Simulation summary

According to r2SCAN+rVV10, an MFM capacitor at V = 0 (film: Pca21 Hf0.5Zr0.5O2 (001), both electrodes: IrO2 (100) with O termination) (8 cation planes thick, ordered alloy, rutile IrO2 strained to fit the film, abrupt single-domain model, polarization counted from cubic fluorite, polarized from bottom to top, with one O vacancy in the outermost layer at the top interface, one per 79 Å², neutral cell) (remark: not checked against measurements; the film became distorted at an interface) has a distance between the vacant site and its nearest O neighbour in the relaxed structure of 2.48 Å, a distance between the vacant site and its nearest Ir neighbour in the relaxed structure of 1.41 Å and a distance between the vacant site and its nearest Hf neighbour in the relaxed structure of 1.76 Å.